{"compound": "amorphous SiO₂ slab with 4.1 Si-bound CH₃ groups per nm² of surface", "system": "etch step (*O)3Si(CH3) + HCl(g) → (*O)2SiCl(CH3) + *OH (HCl breaking the Si-O back bond), at the Si atom initially coordinated to three O at 1.62, 1.64 and 1.67 Å and one C at 1.85 Å, breaking the 1.62 Å bond, 1.45 nm² supercell", "method": "r2SCAN+rVV10", "remark": "one patch of a glass that a learned potential made; one site of one small amorphous model; the saddle covers only part of the step", "Si-Cl distance at the transition state (a bond that the reaction forms) [Å]": 2.16, "O-H distance at the transition state (a bond that the reaction forms) [Å]": 0.97, "scissile Cl–H bond length in the transition structure [Å]": 2.67, "scissile Si–O bond length in the transition structure [Å]": 2.25}
{"compound": "Si(100)-(2×1), with one OH and one H on each dimer, and every OH on the same side of the row", "system": "etch step (*Si)2(*SiH)Si(OH) + HCl(g) → (*Si)(*SiH)SiCl(OH) + *SiH (HCl breaking the Si-Si back bond), 1.18 nm² cell", "method": "r2SCAN+rVV10", "interatomic Si-Cl distance in the activated complex (bond made by the reaction) [Å]": 2.11, "interatomic Si-H distance in the activated complex (bond made by the reaction) [Å]": 1.87, "Cl-H separation at the saddle point (bond broken in the reaction) [Å]": 2.44, "Si···Si separation in the transition state, a bond that is broken [Å]": 3.32, "lower limit of the imaginary vibrational frequency at the transition state [cm-1]": 1358}
{"compound": "bare TiN(100)", "system": "reaction SiMe3Cl → SiMe3* + Cl* (SiMe3Cl = chlorotrimethylsilane), 1.16 nm² cell", "method": "r2SCAN+rVV10", "remark": "its electronic state is in doubt", "d_TS(Si–Cl) of the bond cleaved in the reaction [Å]": 2.42, "TS imaginary frequency (lower bound) [cm-1]": 164, "zero-point energy correction to the transition-state energy relative to the separated reactants [eV]": -0.03}
{"compound": "Si0.5Ge0.5(100)-(2×1), with one H on each dimer atom", "system": "etch step (*Ge)2(*GeH)SiH + Cl2(g) → (*Ge)2SiHCl + *GeHCl (Cl2 breaking the Si-Ge dimer bond), at a site where one Si atom starts bonded to H at 1.49, Ge at 2.38, Ge at 2.39, Ge at 2.44 Å, 1.22 nm² cell", "method": "r2SCAN+rVV10", "remark": "one random arrangement of the alloy", "interatomic Si-Cl distance in the activated complex (bond made by the reaction) [Å]": 4.65, "interatomic Ge-Cl distance in the activated complex (bond made by the reaction) [Å]": 2.73, "Cl···Cl separation in the transition state, a bond that is broken [Å]": 2.26, "Si-Ge separation at the saddle point (bond broken in the reaction) [Å]": 2.72, "lower limit of the imaginary vibrational frequency at the transition state [cm-1]": 121}
{"compound": "amorphous Si₃N₄ functionalized with NH₂ (4.3/nm²) and NH (4.3/nm²)", "system": "etch step (*N)2SiF2 + HCl(g) → (*N)SiClF2 + *NH (HCl breaking the Si-N back bond; once the site has reacted with 1 HF), fourfold-coordinated Si, initially 1.59/1.61 Å from its F neighbors and 1.73/1.75 Å from its N neighbors, 1.73 Å bond dissociates, 1.16 nm² simulation cell", "method": "r2SCAN+rVV10", "remark": "one patch of a glass that a learned potential made; one site of one small amorphous model; the surface is metastable, as it has a lower form", "Si-Cl distance at the transition state (a bond that the reaction forms) [Å]": 2.38, "N-H distance at the transition state (a bond that the reaction forms) [Å]": 1.04, "scissile Cl–H bond length in the transition structure [Å]": 2.03, "scissile Si–N bond length in the transition structure [Å]": 2.03}